Computed values

tetragonal zircon bismuth orthovanadate(100) slab (I4$_{1}$/amd); DFT (r2SCAN); H adsorption energy at an anion site: 0.13 eV
orthorhombic YFO(121) slab, on: anion, u: Fe 1; r²SCAN+U with 1 eV on Fe; H adsorption energy at an anion site: -0.98 eV
dysprosium cobaltate(121) slab (Pnma), on: anion; r²SCAN+U; H adsorption energy at an anion site: -2.10 eV
CaFeO$_{2}$(101) slab (P$\bar{4}$2$_{1}$m); r²SCAN+U; H adsorption energy at an anion site: 0.35 eV
double perovskite Ca$_{2}$FeTaO$_{6}$(001) slab, on: anion; r²SCAN+U; H adsorption energy at an anion site: -0.84 eV
alpha-manganese(II) molybdate(110) slab, on: anion; r²SCAN+U; H adsorption energy at an anion site: 0.22 eV
Mg$_{6}$VO$_{8}$(110) slab (Fm$\bar{3}$m); DFT (r2SCAN); H adsorption energy at an anion site: -0.33 eV
Ba$_{2}$SrV$_{2}$O$_{8}$(01$\bar{1}$5) slab (R3m), on: anion; DFT (r2SCAN); H adsorption energy at an anion site: 0.46 eV